Cs<sub>3</sub>AuI<sub>2</sub> (space group I4/mmm)
functional: r2SCAN meta-GGA
volume per atom: 56 A^3/atom

NaSeO<sub>4</sub> (space group P-1)
functional: MACE-MPA-0 (machine-learned potential)
formation energy from the elements: -1.1 eV/atom

Ga<sub>5</sub>As<sub>4</sub>Sb (space group Imm2), lattice parameters set to Al<sub>5</sub>As<sub>4</sub>Sb values
functional: HSE06 hybrid DFT
calculated min. direct gap: 0.841 eV

SnCl<sub>3</sub> (space group C2/m), at 4 gigapascals
functional: r2SCAN+D3(BJ)
remark: doubtful: the cells may differ in a second way, such as a distortion that only some of them made, so their differences needn't come from the stated change
volume per atom: 25 A^3/atom

MgScCu<sub>4</sub> (space group F-43m), under uniaxial strain of +2% in the [111] direction
functional: DFT (PBEsol)
calculated energy gap: 0.0 eV

GeS2 (space group Fdd2), +4.5% shear strain between [001] and [010]
functional: r2SCAN meta-GGA
remark: without LO-TO splitting
top zone-centre optical mode: 434 cm-1

Sc<sub>4</sub>Sb<sub>3</sub>S (space group Cmmm)
functional: r2SCAN meta-GGA
formation energy from the elements: -1.3 eV/atom

B3AlN3As (space group Cm)
functional: r2SCAN meta-GGA
density of states N(E) averaged over approximately E<sub>F</sub> ± 0.2 eV: 0.012 states/eV per atom

CoMn<sub>3</sub>Ni<sub>4</sub> (space group P4/mmm), under uniaxial strain of +0.8% in the [110] direction
functional: DFT-LDA
remark: not the ground state
net magnetic moment μ: 0.9 μ_B/atom

Li<sub>2</sub>RaGeSe<sub>4</sub> (space group I-42m), biaxially strained by +1.6% in the (001) plane
functional: HSE06 hybrid DFT
calculated min. direct gap: 2.417 eV
E(ε) − E(0): 2.697 meV atom⁻¹
avg. in-plane stress (+ = tension): 0.992 GPa

HfTi<sub>4</sub>S<sub>4</sub>Se<sub>6</sub> (space group P3m1), under uniaxial strain of -3.6% in the [1-100] direction
functional: r2SCAN+rVV10
density of states N(E) averaged over approximately E<sub>F</sub> ± 0.4 eV: 0.273 states/eV per atom

BaMgSe2 (space group P63/mmc)
functional: SG4
lowest ω<sub>opt</sub>(Γ) (< 0 if imaginary): 48.88 cm-1